According to GGA-PBE, MgGeN2 in P3m1, No. 156 has a formation energy per atom of -0.3 eV/atom.
According to AM05, β-quartz GeO2 (remark: doubtful: it includes the strain energy of another functional's geometry) has a formation energy per atom of -1.5 eV/atom. Experiment gives GeO2 (phase not stated) a formation enthalpy of -580 kJ/mol (298 K).
At the PET-OMat-S (machine-learned potential) level, NiPtGeSi in Pm, No. 6 shows a formation energy per atom of -0.4 eV/atom.
According to DFT-LDA, Li5TiNAs2 in P4/mmm has a formation energy per atom of -0.8 eV/atom.
At the r²SCAN level, Sn4Ni5Co3Mo4 in P-43m, No. 215 (remark: doubtful: it includes the strain energy of another functional's geometry) shows a formation energy per atom of 0.2 eV/atom.
At the PBE+D3(BJ) level, VReS4 in P-6m2 shows a formation energy per atom of -0.7 eV/atom.
According to WC, ordered GaP0.8As0.2 in Cm, No. 8 (remark: doubtful: it includes the strain energy of another functional's geometry) has a formation energy per atom of -0.4 eV/atom.
At the DFT-LDA level, AgK3Cs2O2Te in P-4m2, No. 115 (remark: doubtful: it includes the strain energy of another functional's geometry) shows a formation energy per atom of -1.1 eV/atom.
At the SCAN level, PdSe in Fm-3m, No. 225 (remark: doubtful: it includes the strain energy of another functional's geometry) shows a formation energy per atom of -0.2 eV/atom.
According to optB88-vdW, Ta3Zr2N5 in R-3m, No. 166 (remark: doubtful: it includes the strain energy of another functional's geometry) has a formation energy per atom of -1.5 eV/atom.
At the r²SCAN level, TaTi2ZrSi8 in Pmm2, No. 25 shows a formation energy per atom of -0.5 eV/atom.
According to GGA-PBE, Nb5Ni4Si4 in I4/m has a formation energy per atom of -0.7 eV/atom.
According to PBE+D3(BJ), LiAgBrI in R3m has a formation energy per atom of -1.0 eV/atom.
According to GGA-PBEsol, Ni4PdPtFe2 in Amm2, No. 38 has a formation energy per atom of -0.1 eV/atom.
According to GGA-PBE, ordered Si0.5Ge0.125Sn0.375 in R3m, No. 160 (remark: doubtful: it includes the strain energy of another functional's geometry) has a formation energy per atom of 0.2 eV/atom.
At the GGA-PBEsol level, anti-K2NiF4-type Sr4Sb2O (remark: doubtful: it includes the strain energy of another functional's geometry) shows a formation energy per atom of -1.6 eV/atom.
According to DFT-LDA, ordered Hf0.5Ti0.5C in P4/mmm, No. 123 has a formation energy per atom of -1.0 eV/atom.
According to RPBE, GaIn2Sb3 in Cc (remark: doubtful: it includes the strain energy of another functional's geometry) has a formation energy per atom of -0.1 eV/atom.
At the r²SCAN level, K2TaNbO6 in Fm-3m shows a formation energy per atom of -2.8 eV/atom.
According to GGA-PBEsol, Ba3P2O8 in R-3m, No. 166 has a formation energy per atom of -3.0 eV/atom. When it is measured, the formation enthalpy is -992 kcal/mol (298 K).
At the MACE-MPA-0 (machine-learned potential) level, B2 CoFe shows a formation energy per atom of -0.1 eV/atom.
According to GGA-PBEsol, ordered Mg0.5Hg0.5O in P3m1, No. 156 has a formation energy per atom of -1.4 eV/atom.
At the PET-OMAD-S (machine-learned potential) level, LiAuB2C2 in Imm2 shows a formation energy per atom of 0.1 eV/atom.
According to DFT-LDA, Cs2PbCdBr6 in Pmm2 has a formation energy per atom of -1.5 eV/atom.